Calculated properties

[a calculation of effective masses (r²SCAN on HSE06's structure, without spin-orbit coupling)] monoclinic AlInTe₃ (space group Cc): m*_DOS,e = 0.48 m₀, density of states effective mass of holes mdh = 4.50 m₀, average effective mass of holes = 1.16 m₀, minimum interband spacing to the next-higher band over near-edge electron states = 0.41 eV, lightest principal electron mass = 0.20 m₀, maximum directional electron effective mass = 0.45 m₀